Calculated properties

Compound & Space group & Case & Method & Result & observed \\
\hline
MnFeNi6 & P4/mmm & +1.6% uniaxial strain along [001] & WC & density of states within about 0.2 eV of the Fermi level 0.757 states/eV per atom; spin polarisation near the Fermi level -36.70 %; largest spin moment on one atom 3.295 μB & - \\
hcp cobalt metal & - & - & GGA-PBE & density of states within about 0.2 eV of the Fermi level 0.893 states/eV per atom; mean Fermi velocity 3.358 10⁵ m/s; spin polarisation near the Fermi level -65.70 %; largest spin moment on one atom 1.591 μB & ordered moment 1.72 μB (for Co, 0 K, neutron diffraction) \\
CaF2-type nickel disilicide & - & +1% biaxial strain in the (001) plane & BLYP & density of states within about 0.2 eV of the Fermi level 0.322 states/eV per atom; mean Fermi velocity 7.311 10⁵ m/s; energy relative to the unstrained cell 0.648 meV/atom; mean in-plane stress, positive in tension 1.032 GPa & - \\
molybdenum monoboride (MoB) & I4_1/amd & +1% uniaxial strain along [100] & GGA-PBEsol & density of states within about 0.2 eV of the Fermi level 0.337 states/eV per atom; energy relative to the unstrained cell 1.466 meV/atom; uniaxial stress, positive in tension 4.602 GPa & - \\
NiPb3P4 & I-42m & - & r2SCAN+rVV10 & density of states within about 0.2 eV of the Fermi level 0.218 states/eV per atom & - \\
TaNb2N3 & P-3m1 & - & r²SCAN & density of states within about 0.2 eV of the Fermi level 0.404 states/eV per atom & - \\
ZrN2 & Fm-3m & at 6 GPa & GGA-PBEsol & density of states within about 0.2 eV of the Fermi level 0.912 states/eV per atom; mean Fermi velocity 4.675 10⁵ m/s & - \\
Ta2Zr3CN4 & Amm2 & - & r²SCAN & density of states within about 0.2 eV of the Fermi level 0.425 states/eV per atom & - \\